When AlGaS2Te (space group Cc) is calculated with hybrid DFT (HSE06), the energy of mixing from Ga2S2Te and Al2S2Te in the I41md structure is 0.235 meV/atom.